Simulation summary

nickel hexathiohypodiphosphate in #12, +2% isotropic strain within the (001) plane by PBE+D3(BJ) -> total magnetic moment per atom 0.00 μB per atom
In2Ga2P2SbAs in #1 by r2SCAN (remark: doubtful: the gap is so narrow that the bands may be inverted) -> hole effective mass (harmonic mean over directions) 0.113 m_e